Simulation summary

compound, system, functional, remark, result
amorphous Al2O3 with 7.2 OH groups/nm², "Si atom (bonded to C and 3 Cl, and to O of the surface) of intact adsorbed SiMeCl3, adsorbate coverage of 0.90 per nm²", r²SCAN ΔSCF on r²SCAN+rVV10 geometries, "not checked against measurements; one small patch, and a learned potential made the glass; the surface is metastable, as it has a lower form; at best metastable, as a reacted form is lower; a bond of the surface opens", core-level Si 2p3/2 binding-energy shift (relative to Si bonded to C and 3 Cl in gaseous SiMeCl3) -1.34 eV; initial-state part of the Si 2p3/2 shift (relative to Si bonded to C and 3 Cl in gaseous SiMeCl3) -0.42 eV; final-state (screening) part of the Si 2p3/2 shift (relative to Si bonded to C and 3 Cl in gaseous SiMeCl3) -0.92 eV
bare RuAl(110), "Si atom (in CH3Si; bonded to C, and to 2 Ru and Al of the surface) of reacted SiMeCl3 (split into CH3Si (on Al and Ru) and 3 × Cl (on Al and Ru)), coverage 1.00 per nm²", r²SCAN ΔSCF on r²SCAN+rVV10 geometries, not checked against measurements; other products may be lower, "core-level Si 2p3/2 binding-energy shift (relative to Si bonded to C and 3 Cl in gaseous SiMeCl3, after adding the adsorbate-free surface's work function) -5.01 eV; initial-state part of the Si 2p3/2 shift (relative to Si bonded to C and 3 Cl in gaseous SiMeCl3, after adding the adsorbate-free surface's work function) -1.62 eV; final-state (screening) part of the Si 2p3/2 shift (relative to Si bonded to C and 3 Cl in gaseous SiMeCl3, after adding the adsorbate-free surface's work function) -3.39 eV"
α-cristobalite SiO2(101) surface with 4.9 single silanol groups per nm², "Si atom (in ClH2Si; bonded to 2 H and Cl, and to O of the surface) of the adsorbed product of the step O-SiMe3* + SiH2Cl2 → O-SiH2Cl* + SiMe3Cl (earlier: SiMe3(NMe2) binds at O-H and loses NMe2 as HNMe2), adsorbate coverage of 0.61 per nm²", r²SCAN ΔSCF on r²SCAN+rVV10 geometries, not checked against measurements; the product may have lower forms, Si 2p3/2 core-level shift relative to Si bonded to 2 H and 2 Cl in gas-phase SiH2Cl2 -0.55 eV; ΔE_initial(Si 2p3/2) relative to Si bonded to 2 H and 2 Cl in SiH2Cl2(g) -0.02 eV; final-state term of ΔEB(Si 2p3/2) relative to Si coordinated to 2 H and 2 Cl in gaseous SiH2Cl2 -0.53 eV
clean Cu(111) surface, "Si atom (bonded to 3 H, and to 3 Cu of the surface) of intact adsorbed Si2H6, adsorbate coverage of 1.14 per nm²", PBEsol ΔSCF on r²SCAN+rVV10 geometries, "not checked against measurements; partly dissociated, with a bond stretched by over 18%; at best metastable, as a reacted form is lower", Si 2p3/2 binding energy shift with respect to Si bound to 3 H and another Si in gaseous Si2H6 (adsorbate-free surface's work function added) -1.64 eV
Ru(0001) surface with a 1/4 ML p(2×2) oxygen adlayer in hcp hollow sites, "Si atom (bonded to 3 H and N; Si-N 1.78 Å) of intact adsorbed trisilylamine, adsorbate coverage of 0.99 per nm²", PBEsol ΔSCF on r²SCAN+rVV10 geometries, "not checked against measurements; at best metastable, as a reacted form is lower", "ΔEB(Si 2p3/2) relative to Si bound to 3 H and N in gaseous SiH3(NSi2H6), after adding the work function Φ of the adsorbate-free surface -0.86 eV"
"bare, unpassivated (-111) surface of the monoclinic polymorph of ZrO2", "Si atom (in C3H10NSi; bonded to N and 3 C) of reacted SiMe3(NHSiMe3) (split into C3H9Si (on O) and C3H10NSi (on Zr)), adsorbate coverage of 0.75 per nm²", HSE06 ΔSCF on r²SCAN+rVV10 geometries, not checked against measurements; other products may be lower, core-level Si 2p3/2 binding-energy shift (relative to Si bonded to N and 3 C in gaseous SiMe3(NHSiMe3)) -0.63 eV
bare C54-phase TiSi2(001), "Si atom (bonded to 3 H and N; one of 2 alike) of intact adsorbed trisilylamine, adsorbate coverage of 0.64 per nm²", RPBE ΔSCF on r²SCAN+rVV10 geometries, "not checked against measurements; the thin slab distorts; the surface is metastable, as it has a lower form; at best metastable, as a reacted form is lower; a bond of the surface opens", "ΔEB(Si 2p3/2) relative to Si bound to 3 H and N in gaseous SiH3(NSi2H6), after adding the work function Φ of the adsorbate-free surface -2.04 eV"
amorphous InGaZnO4 with 6.9 OH groups/nm², "Si atom (in Cl5Si2; bonded to 2 Cl and Si, and to O of the surface) of reacted Si2Cl6 (split into Cl5Si2 (on O) and Cl (on Ga)), adsorbate coverage of 0.86 per nm²", PBEsol ΔSCF on r²SCAN+rVV10 geometries, "not checked against measurements; one small patch, and a learned potential made the glass; the surface is metastable, as it has a lower form; other products may be lower", Si 2p3/2 binding energy shift relative to Si bonded to 3 Cl and Si in gas-phase Si2Cl6 -1.80 eV
"bare Ge(100), with buckled dimers (p(2×2))", "Si atom (in SiH3; bonded to 3 H, and to Ge of the surface; one of 2 alike) of reacted Si2H6 (split into 2 × SiH3 (on Ge)), coverage 0.78 per nm²", r²SCAN ΔSCF on r²SCAN+rVV10 geometries, not checked against measurements; other products may be lower, Si 2p3/2 binding energy shift relative to Si bonded to 3 H and Si in gas-phase Si2H6 -1.85 eV; initial-state contribution to the Si 2p3/2 core-level shift relative to Si bonded to 3 H and Si in gas-phase Si2H6 0.27 eV; Si 2p3/2 final-state shift vs. Si with 3 H and one Si as nearest neighbors in Si2H6 vapor -2.12 eV
bare TiN (100) substrate, "Si atom (in C3H9Si; bonded to 3 C, and to N of the surface) of reacted SiMe3Cl (split into C3H9Si (on N and Ti) and Cl (on Ti)), adsorbate coverage of 0.86 per nm²", r²SCAN ΔSCF on r²SCAN+rVV10 geometries, not checked against measurements; other products may be lower, "Si 2p3/2 core-level shift relative to Si bonded to 3 C and Cl in gas-phase SiMe3Cl (adsorbate-free surface's work function added) -2.58 eV; initial-state part of the Si 2p3/2 shift (relative to Si bonded to 3 C and Cl in gaseous SiMe3Cl, after adding the adsorbate-free surface's work function) -0.45 eV; final-state (screening) part of the Si 2p3/2 shift (relative to Si bonded to 3 C and Cl in gaseous SiMe3Cl, after adding the adsorbate-free surface's work function) -2.13 eV"
clean Ir(111) surface, "Si atom (bonded to N and 3 C) of intact adsorbed SiMe3(NMe2), adsorbate coverage of 0.98 per nm²", RPBE ΔSCF on r²SCAN+rVV10 geometries, not checked against measurements, "core-level Si 2p3/2 binding-energy shift (relative to Si bonded to N and 3 C in gaseous SiMe3(NMe2), after adding the adsorbate-free surface's work function) 0.35 eV"
"bare CoSi2(111), ending in a Si-Co-Si trilayer", "Si atom (in C2H8NSi; bonded to 2 H and N, and to Co of the surface) of reacted SiH3(NMe2) (split into C2H8NSi (on Co and Si) and H (on Co and Si)), coverage 0.91 per nm²", PBEsol ΔSCF on r²SCAN+rVV10 geometries, not checked against measurements; other products may be lower, "core-level Si 2p3/2 binding-energy shift (relative to Si bonded to 3 H and N in gaseous SiH3(NMe2), after adding the adsorbate-free surface's work function) -1.27 eV"
clean Mo(110) surface, "Si atom (in C6H16NSi; bonded to 2 H and N, and to 3 Mo of the surface) of reacted SiH3(NiPr2) (split into C6H16NSi (on Mo) and H (on Mo)), adsorbate coverage of 0.89 per nm²", PBEsol ΔSCF on r²SCAN+rVV10 geometries, not checked against measurements; other products may be lower, "ΔEB(Si 2p3/2) relative to Si bound to 3 H and N in gaseous SiH3(NiPr2), after adding the work function Φ of the adsorbate-free surface -1.63 eV"
amorphous HfO2 with 6.7 OH groups/nm², "Si atom (in C3H9Si; bonded to 3 C, and to O of the surface) of the adsorbed product of the step O-H* + SiMe3(NMe2) → O-SiMe3* + HNMe2, adsorbate coverage of 0.84 per nm²", PBEsol ΔSCF on r²SCAN+rVV10 geometries, "not checked against measurements; one small patch, and a learned potential made the glass; the product may have lower forms", Si 2p3/2 core-level shift relative to Si bonded to N and 3 C in gas-phase SiMe3(NMe2) -0.77 eV
bare MgO (100) substrate, "Si atom (bonded to 2 H and 2 Cl, and to O of the surface) of intact adsorbed SiH2Cl2, adsorbate coverage of 0.71 per nm²", r²SCAN ΔSCF on r²SCAN+rVV10 geometries, not checked against measurements; a bond of the surface opens, Si 2p3/2 core-level shift relative to Si bonded to 2 H and 2 Cl in gas-phase SiH2Cl2 -2.54 eV; ΔE_initial(Si 2p3/2) relative to Si bonded to 2 H and 2 Cl in SiH2Cl2(g) -1.36 eV; final-state term of ΔEB(Si 2p3/2) relative to Si coordinated to 2 H and 2 Cl in gaseous SiH2Cl2 -1.18 eV
clean NiSi(010) surface (indexed in Pnma with b as the shortest axis), "Si atom (bonded to 3 H and Cl, and to Si of the surface) of intact adsorbed SiH3Cl, adsorbate coverage of 0.89 per nm²", PBEsol ΔSCF on r²SCAN+rVV10 geometries, "not checked against measurements; the thin slab distorts; the surface is metastable, as it has a lower form; partly dissociated, with a bond stretched by over 18%; at best metastable, as a reacted form is lower", "ΔEB(Si 2p3/2) relative to Si bound to 3 H and Cl in gaseous SiH3Cl, after adding the work function Φ of the adsorbate-free surface -3.09 eV"
(0001)-oriented β-Si3N4 with surface concentrations of 6.0 × 10¹⁴ NH2/cm² and 6.0 × 10¹⁴ NH/cm², "Si atom (in C4H13N2Si; bonded to H and 2 N, and to N of the surface) of the adsorbed product of the step N-H* + SiH(NMe2)3 → N-SiH(NMe2)2* + HNMe2, adsorbate coverage of 0.67 per nm²", HSE06 ΔSCF on r²SCAN+rVV10 geometries, not checked against measurements; the product may have lower forms, core-level Si 2p3/2 binding-energy shift (relative to Si bonded to H and 3 N in gaseous SiH(NMe2)3) -1.06 eV
bare Si(100) slab with p(2×2) dimer buckling, "Si atom (in C3H9Si; bonded to 3 C, and to Si of the surface) of the adsorbed product of the step SiMe3(NMe2) → SiMe3* + NMe2*, adsorbate coverage of 0.85 per nm²", HSE06 ΔSCF on r²SCAN+rVV10 geometries, not checked against measurements; the product may have lower forms, Si 2p3/2 core-level shift relative to Si bonded to N and 3 C in gas-phase SiMe3(NMe2) -0.93 eV
clean W(110) surface, "Si atom (in C6H15NSi; bonded to 2 H and N, and to 3 W of the surface) of reacted SiH3(NiPr2) (split into C6H16NSi (on W) and H (on W)), adsorbate coverage of 0.88 per nm²", PBEsol ΔSCF on r²SCAN+rVV10 geometries, not checked against measurements; other products may be lower, "ΔEB(Si 2p3/2) relative to Si bound to 3 H and N in gaseous SiH3(NiPr2), after adding the work function Φ of the adsorbate-free surface -1.06 eV"
"ZnO(0001) (wurtzite, hydroxylated, 5.6 bridging OH/nm²)", "Si atom (in C3H9Si; bonded to 3 C, and to O of the surface) of reacted SiMe3Cl (split into C3H9Si (on O) and Cl (on Zn)), adsorbate coverage of 0.92 per nm²", PBEsol ΔSCF on r²SCAN+rVV10 geometries, not checked against measurements; the slab has an unscreened polarization field; other products may be lower, Si 2p3/2 binding energy shift relative to Si bonded to 3 C and one Cl in gas-phase SiMe3Cl -3.38 eV